Computed values

- Fe2SeTe (P4mm): rev-vdW-DF2 total magnetic moment per atom 0.87 μB/atom